With PBEsol, we obtain for ordered Sr0.5Ca0.5TiO3 in Cmcm (+2% biaxial strain in the (001) plane) (remark: doubtful) a hole mass (harmonic mean over directions) of 1.766 m_e.
With PET-OMAD-S (machine-learned potential), we obtain for a 2D form of MoSeTe a mean in-plane Young's modulus of the sheet of 94.95 N/m.
With PBE, we obtain for ordered Cd0.5Zn0.5SnO3 in R3 (R3 order with 54% unlike pairs) a hole mass (harmonic mean over directions) of 1.276 m_e.
With PBE0@PBE, we obtain for ordered AlP0.5As0.25Sb0.25 in Pmm2 (+1.5% uniaxial strain along [100]) a calculated band gap of 1.98 eV.
With PBE+U, we obtain for Mg3MnV8O16 in Cm a formation energy of -2.65 eV per atom.
With PBEsol, we obtain for Co2CuAl3 in C2/m a density of states within about 0.2 eV of the Fermi level of 0.628 states/eV per atom, a spin polarisation near the Fermi level of -28.56 % and a largest spin moment on one atom of 0.567 μB.
With GW (G₀W₀@PBE), we obtain for cubic SrF2 in Fm-3m a calculated band gap of 10.22 eV.
With HSE06@PBE, we obtain for ordered AlTa0.5Nb0.5O4 in Cm a calculated band gap of 5.68 eV.
With PBEsol, we obtain for indium tantalate in P-4m2 a density of 8.928 g/cm³, a mean distance to the nearest neighbour of 2.026 Å, a lattice constant a of 3.510 Å, a lattice constant c of 5.432 Å and a mean distance from the In site to its 4 nearest neighbours of 2.093 Å.
With GW (G₀W₀@PBE), we obtain for PbGeSSe in Pmc21 (-0.5% biaxial strain in the (010) plane) a calculated smallest direct gap of 1.114 eV.
Calculations on silver copper sulfide in Pnma with PBE (remark: doubtful) yield a mean electron effective mass of 1.00 electron masses.
Calculations on CuPtNiGa in F-43m with revPBE yield a density of states within about 0.2 eV of the Fermi level of 0.543 states/eV per atom and a mean Fermi velocity of 5.311 10⁵ m/s.
Calculations on gallium antimonide (-2.4% uniaxial strain along [001]) with PET-OMAD-S+D3(BJ) (machine-learned potential) yield an energy relative to the unstrained cell of 2.154 meV/atom and a uniaxial stress, positive in tension of -1.020 GPa.
Calculations on TeSMoO9 in Amm2 with r2SCAN (remark: doubtful: the gap is so narrow that the bands may be inverted) yield a mean electron effective mass of 0.84 electron masses.
With r2SCAN, we obtain for Cs4PtPd in R-3m a volume of 46.8 Å³ per atom.
With PBE, we obtain for NbWMo6 in Pmmm (+2.4% uniaxial strain along [100]) a density of states within about 0.2 eV of the Fermi level of 0.532 states/eV per atom, an energy relative to the unstrained cell of 10.04 meV/atom and a uniaxial stress, positive in tension of 8.596 GPa.